DFT results

Mo(110), with half a layer of O in threefold hollows (2×1), Mo atom (in ClMoO2; bonded to 2 O and Cl, and to O and Mo of the surface) of the adsorbed product of the step MoO2Cl2 → MoO2Cl* + Cl*, coverage 0.89 per nm²
functional: r2SCAN ΔSCF on r2SCAN+rVV10 geometries
remark: its lab check passed, but had no case like this; the product may have lower forms; less sure for a transition metal in a compound
Mo 3d5/2 core-level binding energy relative to EF (calibrated against one experimental peak): 229.53 eV
Mo 3d5/2 BE shift from the substrate signal: 1.63 eV
Mo 3d5/2 BE shift from the substrate line (initial-state part only): 1.89 eV
final-state component of the Mo 3d5/2 CLS (referenced to the substrate line): -0.26 eV